Cs3Sn2Br5Cl2 in I4/mmm was studied in r2SCAN+rVV10, where its energy offset between the first and second valence bands equals 0.46 eV.

Within r2SCAN+rVV10, C10H18N2O7 in Pc is found to have an energy offset between the first and second valence bands of 0.00 eV.